First-principles data

PBEsol+SOC predicts that Ba4Po3S [Pm-3m] has a directional harmonic mean hole mass ⟨1/mh*⟩⁻¹ of 0.204 m_e.
DFT (PBEsol) gives Ag3TaSe2Te2 [Cmm2] a directional harmonic mean hole mass ⟨1/mh*⟩⁻¹ of 0.454 m_e, a GH of 11.87 GPa, an E_VRH of 30.65 GPa, a Hill-averaged Poisson ratio of 0.291 and a speed of sound (longitudinal, polycrystalline) of 2.510 km s⁻¹.
r2SCAN+D3(BJ)-ATM predicts that Ca2ScTaO6 [Fm-3m] (remark: doubtful) has a directional harmonic mean hole mass ⟨1/mh*⟩⁻¹ of 1.274 m_e.
DFT (PBEsol) gives Cd2Si2AsSb3 [C2] (remark: doubtful: the gap is so narrow that the bands may be inverted) a directional harmonic mean hole mass ⟨1/mh*⟩⁻¹ of 0.048 m_e.
AK13 predicts that Ca4PTe2Cl [I4/mmm] (remark: doubtful) has a directional harmonic mean hole mass ⟨1/mh*⟩⁻¹ of 1.412 m_e.
N12 predicts that MgCu2GeTe4 [I-42m] (remark: doubtful: the gap is so narrow that the bands may be inverted) has a directional harmonic mean hole mass ⟨1/mh*⟩⁻¹ of 0.101 m_e.
DFT (PBEsol) predicts that FrLuS2 [P63/mmc] has a directional harmonic mean hole mass ⟨1/mh*⟩⁻¹ of 0.512 m_e, a GH of 28.79 GPa, an E_VRH of 71.88 GPa, a stiffness matrix element C11 of 84.22 GPa and a stiffness matrix element C12 of 27.33 GPa.
DFT (PBEsol) predicts that TlIn4I4Br [Immm] (remark: doubtful) has a directional harmonic mean hole mass ⟨1/mh*⟩⁻¹ of 0.226 m_e.
DFT (PBEsol) predicts that KAgMgSeS [P-1] (remark: doubtful) has a directional harmonic mean hole mass ⟨1/mh*⟩⁻¹ of 0.679 m_e.
optPBE-vdW predicts that Sc5InN6 [P2/m] has a directional harmonic mean hole mass ⟨1/mh*⟩⁻¹ of 0.451 m_e.
r2SCAN+D3(BJ) predicts that ZnAu2GeS2Se2 [C2] has a directional harmonic mean hole mass ⟨1/mh*⟩⁻¹ of 0.317 m_e.
r2SCAN meta-GGA predicts that SrCaAuP [F-43m] has a directional harmonic mean hole mass ⟨1/mh*⟩⁻¹ of 0.160 m_e, a GH of 27.03 GPa, an E_VRH of 69.44 GPa, a stiffness matrix element C11 of 122.1 GPa and a stiffness matrix element C12 of 19.51 GPa.
DFT (PBEsol) gives AgInSiSe4 [I-4] a directional harmonic mean hole mass ⟨1/mh*⟩⁻¹ of 0.353 m_e, a GH of 19.18 GPa, an E_VRH of 48.68 GPa, a stiffness matrix element C11 of 52.09 GPa and a stiffness matrix element C12 of 27.54 GPa.
r2SCAN meta-GGA gives Zn3Ga3SbAs2S3 [Cm] a directional harmonic mean hole mass ⟨1/mh*⟩⁻¹ of 0.182 m_e, a frequency of the highest optical mode at Γ in the computed cell of 311.5 cm^-1 and a ΔH_mix relative to ZnGaAsS (R3m) and ZnGaSbS (R3m) of 3.389 meV atom⁻¹.
HLE16 predicts that PbMgS2 [C2/m] has a directional harmonic mean hole mass ⟨1/mh*⟩⁻¹ of 0.439 m_e.
DFT (PBEsol) gives FrAu2CuSe2 [C2/m] a directional harmonic mean hole mass ⟨1/mh*⟩⁻¹ of 0.416 m_e, a GH of 7.08 GPa, an E_VRH of 18.38 GPa, a Hill-averaged Poisson ratio of 0.299 and a speed of sound (longitudinal, polycrystalline) of 1.807 km s⁻¹.
r2SCAN-L gives In2GaAlSb3As [P1] a directional harmonic mean hole mass ⟨1/mh*⟩⁻¹ of 0.072 m_e and a ΔH_mix relative to In3AlSb3As (Cm) and Ga3AlSb3As (Cm) of 1.122 meV atom⁻¹.
AM05 gives In2GaAlN4 [I-4] a directional harmonic mean hole mass ⟨1/mh*⟩⁻¹ of 0.359 m_e.
MS1 predicts that SrNbSbO6 [Cm] (remark: doubtful) has a directional harmonic mean hole mass ⟨1/mh*⟩⁻¹ of 4.045 m_e.
r2SCAN meta-GGA predicts that NaAgTl2S2Se2 [C2] has a directional harmonic mean hole mass ⟨1/mh*⟩⁻¹ of 0.271 m_e and a frequency of the highest optical mode at Γ in the computed cell of 268.8 cm^-1.
MS1 predicts that CaZnSi2N4 [I-4] (remark: doubtful) has a directional harmonic mean hole mass ⟨1/mh*⟩⁻¹ of 3.394 m_e.
mTASK predicts that Ca2SnTe3 [P-3m1] has a directional harmonic mean hole mass ⟨1/mh*⟩⁻¹ of 0.382 m_e.
DFT (PBEsol) gives Mg2ScNbO6 [R3] a directional harmonic mean hole mass ⟨1/mh*⟩⁻¹ of 2.008 m_e, a GH of 83.58 GPa, an E_VRH of 214.2 GPa, a stiffness matrix element C11 of 292.2 GPa and a stiffness matrix element C12 of 125.0 GPa.
r2SCAN meta-GGA gives Cs2HgSe [Fm-3m] (remark: doubtful) a directional harmonic mean hole mass ⟨1/mh*⟩⁻¹ of 1.072 m_e.
DFT (PBEsol) predicts that Ti4IrRh3Sb4 [P-43m] has a directional harmonic mean hole mass ⟨1/mh*⟩⁻¹ of 0.669 m_e, a GH of 62.86 GPa, an E_VRH of 166.9 GPa, a frequency of the highest optical mode at Γ in the computed cell of 277.0 cm^-1, a ΔH_mix relative to TiRhSb (F-43m) and TiIrSb (F-43m) of 0.062 meV atom⁻¹ and a Hill-averaged Poisson ratio of 0.327.
r2SCAN meta-GGA predicts that CdZn5S5Se [P3m1] has a directional harmonic mean hole mass ⟨1/mh*⟩⁻¹ of 0.471 m_e.
HLE16 predicts that Be2TeSe [Cmmm] has a directional harmonic mean hole mass ⟨1/mh*⟩⁻¹ of 0.585 m_e.
TASK predicts that CaOsRuO6 [P312] (remark: doubtful) has a directional harmonic mean hole mass ⟨1/mh*⟩⁻¹ of 1.027 m_e and a largest single-site spin moment (m_max) of 1.993 μ_B.
DFT-LDA predicts that SrCaGaSbO6 [I-4] (remark: doubtful) has a directional harmonic mean hole mass ⟨1/mh*⟩⁻¹ of 1.393 m_e.
r2SCAN meta-GGA gives MgCdGe2P4 [I-4] a directional harmonic mean hole mass ⟨1/mh*⟩⁻¹ of 0.288 m_e, a GH of 37.50 GPa, an E_VRH of 96.14 GPa, a frequency of the highest optical mode at Γ in the computed cell of 385.0 cm^-1, a ΔH_mix relative to MgGeP2 (I-42d) and CdGeP2 (I-42d) of -2.048 meV atom⁻¹ and a Hill-averaged Poisson ratio of 0.282.
DFT (PBEsol) gives Ga4AlSb5 [Imm2] (remark: doubtful: the gap is so narrow that the bands may be inverted) a directional harmonic mean hole mass ⟨1/mh*⟩⁻¹ of 0.045 m_e.
rVV10 predicts that RbTaOI2Br2 [C2] (remark: doubtful) has a directional harmonic mean hole mass ⟨1/mh*⟩⁻¹ of 0.670 m_e.